NaBa3SbO6 [R-3c], at 600 K
functional: r2SCAN
lattice thermal conductivity along the a axis within a single 100 nm grain: 1.6 W/(m·K)
single-grain lattice thermal conductivity κ_l (b axis, 100 nm grain): 1.6 W/(m·K)
lattice thermal conductivity along the c axis within a single 100 nm grain: 1.9 W/(m·K)

orthorhombic BaMn3(PO4)3 [#74], absolute temperature 600 K
functional: r2SCAN+U
lattice thermal conductivity along the a axis within a single 100 nm grain: 1.6 W/(m·K)
single-grain lattice thermal conductivity κ_l (b axis, 100 nm grain): 1.2 W/(m·K)
lattice thermal conductivity along the c axis within a single 100 nm grain: 1.8 W/(m·K)

beta-NaGaO2, absolute temperature 600 K
functional: r2SCAN
lattice thermal conductivity along the a axis within a single 100 nm grain: 3.1 W/(m·K)
single-grain lattice thermal conductivity κ_l (b axis, 100 nm grain): 3.8 W/(m·K)
lattice thermal conductivity along the c axis within a single 100 nm grain: 3.6 W/(m·K)

CdS [R3m], at 300 K
functional: r2SCAN+rVV10
lattice thermal conductivity along the a axis within a single 100 nm grain: 5.0 W/(m·K)
single-grain lattice thermal conductivity κ_l (b axis, 100 nm grain): 5.0 W/(m·K)
lattice thermal conductivity along the c axis within a single 100 nm grain: 4.5 W/(m·K)